First-principles data

| Compound | Symmetry | System | Functional | Result |
|---|---|---|---|---|
| BaZnO2 | P3121, #152 | - | a calculation of effective masses (r2SCAN on HSE06's structure, without spin-orbit coupling) | effective hole mass mh* along the direction of smallest mass 4.44 m_0; mh* along the heaviest direction 4.97 m_0; VB1–VB2 splitting at the VBM 0.06 eV; minimum CB to CB+1 separation ΔE_min around the CBM 1.53 eV; minimum energy spacing between the highest and second-highest valence bands near the band edge 0.00 eV |
| CsSb2Br7 | Fmm2, #42 | - | r2SCAN+rVV10 | volume 36.2 Å³ per atom |
| SeIBr2 | Imm2, #44 | - | DFT (r2SCAN) | magnetization M 0.00 μB per atom |
| DyRhBi | Pnma, #62 | - | a learned potential, at 300 K with vibrations, on a structure that the potential relaxed and DFT didn't | MLIP atomic volume at 300 K with phonon contributions 22.02 Å³ per atom |
| Li4RhGe | Immm | - | DFT (r2SCAN) | density ρ 4.12 g cm⁻³; energy above the convex hull of competing phases 2 meV per atom; DOS at EF 0.31 per eV per atom |
| orthorhombic LaLuO3 | - | temperature: 300 | Boltzmann equation in PET-OMat, on a structure that the potential relaxed and DFT didn't | fractional contribution of the wave-like channel to κph at T = 300 K from the BTE using a machine-learning potential (MLP) 16 %; fraction of the scattering of heat-carrying phonons arising from four-phonon (4ph) processes at 300 K in a Boltzmann transport calculation with a machine learning interatomic potential (MLIP) 11 %; phonon mean free path at which the normalized cumulative κL reaches 0.5 (BTE with an MLFF, T = 300 K) 22.9 nm |
| LuIr2Be2 | I4/mmm, #139 | - | DFT (PBEsol) | density ρ 13.38 g cm⁻³; DOS at EF 0.36 per eV per atom |
| TlBaLaF6 | I4mm, #107 | - | DFT (PBEsol) | volume 18.9 Å³ per atom |